DFT results

Formula, Case, Theory, Remark, Initial-state zinc 1s core-electron binding energy minus its mean value in the film without defects [eV], "Initial-state contribution to the Zn 1s binding energy shift, referenced to the same atom with no defect present [eV]"
a-InGaZnO₄ (cooling rate 3 K/ps), "Zn atom (bonded to 4 O; 2.54 Å from the defect) at interstitial H (charge +1; as a hydroxyl; nearest metals Ga at 2.3 Å, Zn at 2.4 Å, Zn at 2.5 Å, Ga at 2.6 Å and Zn at 3.2 Å)", r2SCAN, "not checked against measurements; a learned potential made the glass; without the cell's charged background, about 0.2 eV higher per unit of positive charge; with the core hole its sign may differ", 0.29, -0.02